Computed values

| Formula | Case | Functional | Remark | Atoms-in-molecules (AIM) charge on Ge with the core vacancy present and its charge counted [e] |
|---|---|---|---|---|
| bare Ge(100), with buckled dimers (p(2×2)) | surface Ge atom (bonded to 2 Ge, and to N of the adsorbate; 0.7 Å below the adsorbate-free surface's top heavy atom) beside reacted NH (inserted into a surface Ge-Ge bond), coverage 0.78 per nm² | r2SCAN on r2SCAN+rVV10 geometries | other products may be lower; less sure, as electrons probably drifted into a level that the hole pulls down | 0.43 |